{"formula": "low-density amorphous InGaZnO₄ (4.75 g/cm³)", "case": "Zn atom (bonded to 4 O; 2.31 Å from the defect) at an O vacancy holding one H (charge -1; as H on metal; the missing O was bonded to 1 In and 2 Ga; nearest metals Ga at 1.6 Å, Ga at 1.8 Å, In at 2.3 Å, Zn at 3.2 Å and Zn at 3.2 Å)", "xc": "LAK on r2SCAN geometries", "remark": "such values missed their lab check; a learned potential made the glass; metals trap two of the electrons, and in HSE06 such forms are almost never as stable as charge +1", "C_Q(⁶⁷Zn) [MHz]": 43.1}